Computed values

[r2SCAN+rVV10] amorphous SiBCN with 8% H (modelled as Si28B24N54C8H10), reaction B-N + HBr → B-Br + H-N of one molecule with one B-N bond, at one 1.47 Å bond picked for a low product, with the attacked B bonded to 3 N, and the leaving N to 3 B at angles of 96° and 118° to the bond, in the product (remark: the glass is a bond-switching model; the attacked bond doesn't fully break): QTAIM charge of the attacked B center = 2.16 e, partial charge (Bader) on the leaving N = -1.94 e, net Bader charge on the reacting molecule's Br = -0.59 e, net Bader charge on the transferring H = 0.44 e